DFT results

Ti4AlSiC2 (P-6m2) by HSE06 → electronic density of states near the Fermi level (within about 0.4 eV) 0.298 states/eV per atom
Ca3STe2 (P-3m1), (11-20) surface, 6.4 Å film by PET-OMat-S (machine-learned potential) → surface energy 0.7 J/m²
Ta4IrC2 (Cmcm), neutral Ta-on-Ir antisite, 42-atom cell by r2SCAN → mean radial displacement of the defect's first coordination shell (positive outward) 0.029 angstrom, largest displacement of a host atom 0.080 angstrom
Sc6RuP2 (P-62m), (10-10) surface, 18.5 Å film by LDA → electronic density of states near the Fermi level (within about 0.2 eV) 1.088 states/eV per atom
GaIn2Mg3Ca3 (No. 189), (10-10) slab, 20.6 Å film by PBEsol (remark: doubtful) → electronic density of states near the Fermi level (within about 0.2 eV) 0.581 states/eV per atom
AgPd12Y3 (No. 123) by r2SCAN → electronic density of states near the Fermi level (within about 0.4 eV) 0.621 states/eV per atom
PtSrBa (No. 156), neutral point defect V_Ba, 27-atom cell, from the pure elements by r2SCAN → defect formation energy 2.6 eV
Ag7Au4Sb (No. 12) by PBEsol → formation energy from the elements 0.0 eV per atom
B4PAs2Sb (No. 8) by PBEsol → directionally averaged hole effective mass (harmonic mean) 0.250 m_e, Voigt–Reuss–Hill shear modulus 121.5 GPa, modulus of elasticity (Hill average) 280.9 GPa, Voigt-Reuss-Hill Poisson ratio ν_VRH 0.156, Vickers hardness (empirical model) 18.35 GPa
Au2Ti2C (No. 166), (10-11) slab, 10.5 Å film by HISS (remark: doubtful: it includes the strain energy of another functional's geometry) → surface energy 1.7 J/m²
Li4HfTi3Rh4Pb4 (P-43m) by r2SCAN → computed electronic band gap 1.2 eV
Sc3Sb2Te (No. 12), (010) slab, 12.3 Å film by PBEsol → work function 4.1 eV